## Mg(C₁₀H₁₂N₂O₈)(H₂O)²⁻ ion in water solution, distorted octahedral, singlet, ligand bound by 2 amine N and 3 carboxyl O; ligand, in any protonation state: ethylenediaminetetraacetate
ωB97M-V/SMD//B3LYP-D4 with no outer waters results
lowest Wiberg bond order from Mg to the ligand's carboxyl O: 0.10
highest Wiberg bond order from Mg to the ligand's carboxyl O: 0.11
lowest Wiberg bond order from Mg to the ligand's amine N: 0.06
highest Wiberg bond order from Mg to the ligand's amine N: 0.07
Wiberg bond order from Mg to water: 0.10